We ran vdW-DF2 on the point defect Al_Ge (next to 2 S and 4 Se) in Ge2 S1 Se7 Sn2 (#6) (1 of 4 replaced) and found that its substitution energy is -1.81 eV.
We ran DFT-HSE06 on Be substituting for Ge in Cu2GeTe3 (Cm) (1 in 5) (remark: doubtful: it includes the strain energy of another functional's geometry) and found that its substitution energy is -0.19 eV.
We ran SOGGA on the point defect Si_Al in Al2 Au4 Ca1 Sc1 (#166) (1 of 8 replaced) (remark: doubtful: it includes the strain energy of another functional's geometry) and found that its substitution energy is 0.71 eV.
When the point defect P_Se in Ba1 Cu1 La1 S2 Se1 (#63) (1 of 6 replaced) is calculated with PET-OMat-S (machine-learned potential), the substitution energy is 1.57 eV.